LiSrTa$_2$O$_6$(OH) (#40) by r2SCAN → electron mass (along a) 0.30 m_e, electron mass (along b) 0.32 m_e
K$_3$NdHo$_2$Te$_6$ (#12) by r2SCAN+rVV10 → electron mass (along b) 0.41 m_e, electron mass (along a) 0.42 m_e, electron mass (normal to the ab plane) 0.73 m_e
6H hexagonal perovskite Ba$_3$SrTa$_2$O$_9$ by r2SCAN → electron mass (in the ab plane) 2.3 m_e, electron mass (along c) 1.6 m_e
Rb2NiAuBr6 (I4/mmm) by r2SCAN+U+rVV10 → electron mass (in the ab plane) 1.2 m_e, electron mass (along c) 2.4 m_e